Simulation summary

Calculations on initially bare Si(111), with adatoms and rest atoms (2×2), after adsorbing 7.8 Br per nm² (1.53 nm² cell) with RPBE//r²SCAN+rVV10 (remark: a rebuilt layer, which a real surface needn't reach; r2SCAN+rVV10 missed its lab check on level shifts) yield a change in the vacuum level from the unmodified surface, with potentials aligned deep in the slab of 0.53 eV.
Calculations on the aqueous conversion of [Ce(C3H2O4)(OH)(H2O)4]⁺ (distorted pentagonal bipyramidal, singlet, ligand bound by 2 carboxyl O) to [Ce(C3H3O4)(OH)2(H2O)5]⁺ (dodecahedral, singlet, ligand bound by 1 carboxyl O, protonated at carboxyl O) (balanced by liquid water; ligand, in any protonation state: malonate) with LC-ωPBE-D3(BJ)/SMD//B3LYP-D4 with no outer waters (remark: not checked against measurements) yield a standard Gibbs free energy change at 25 °C of 32.9 kJ mol⁻¹.
Calculations on a germanium atom occupying a gallium lattice site complexed with a fluorine atom occupying a nitrogen lattice site (GeGa–FN) in alpha-GaN (global-minimum configuration found for each charge state) with DD-r²SCAN (remark: the pair may not be bound; not checked against measurements) yield a relaxation volume (charge state +3, electron reservoir at the VBM) of 8.2 Å3, a relaxation volume in charge state +3 with the Fermi level at the conduction band minimum of 26.3 Å3, a rate of change of the formation energy with equibiaxial tensile strain in (001), charge +3, Fermi level at the top of the valence band of -260 meV/%, a minimum ∂E_form/∂ε over orientations, uniaxial tension along [100] with lateral relaxation, charge state +3, Fermi level at Ev of -90 meV/% and a strain coefficient of the formation energy (tension positive) for uniaxial loading along [100] with free lateral relaxation, most positive over orientations, charge +3, Fermi level at EV of -83 meV/%.
With r2SCAN meta-GGA, we obtain for an O atom (bonded to 4 In; 3.88 Å from the defect) at an O vacancy with one H 2.8 Å away (charge -1; as H on metal; the missing O was bonded to 4 In; the metals nearest to the vacant site are In at 1.7 Å, In at 2.0 Å, In at 2.2 Å, In at 2.4 Å and Ga at 3.4 Å) in a-In–Ga–Zn–O with cation ratio In:Ga:Zn = 3:2:1 (remark: not checked against measurements; a learned potential made the glass; it may ionize in a larger cell; metals trap two of the electrons, and in HSE06 such forms are almost never as stable as charge +1; without the cell's charged background, about 0.2 eV higher per unit of positive charge; with the core hole its sign may differ) an O 1s BE shift (initial state only) vs. mean O BE of the defect-free film of -0.12 eV and an initial-state O 1s core-level binding energy shift relative to the same atom in the defect-free structure of -0.12 eV.